According to PBE+U, CsCr2F6 [C2/m] has a largest atom-resolved magnetic moment of 3.12 μ_B, a μ0M of 0.53 T and an E(lowest non-FM order) − E(FM) of 2 meV per magnetic atom.
According to DFT (r2SCAN), Li3Eu4As3F2 [R3m] (remark: the magnetic order is undecided) has a largest atom-resolved magnetic moment of 6.87 μ_B, a μ0M of 1.31 T, a spin polarization ratio at the Fermi energy (absolute value) of 100 % and an E(lowest non-FM order) − E(FM) of 1 meV per magnetic atom.
According to DFT (PBE), Cs5GdO4 [I-4] has a largest atom-resolved magnetic moment of 6.74 μ_B, a μ0M of 0.23 T and an E(lowest non-FM order) − E(FM) of 0.0 meV per magnetic atom.
According to r2SCAN+U, NaMnVO4 [P-3] has a largest atom-resolved magnetic moment of 3.99 μ_B, a μ0M of 0.00 T and an E(lowest non-FM order) − E(FM) of -9.5 meV per magnetic atom.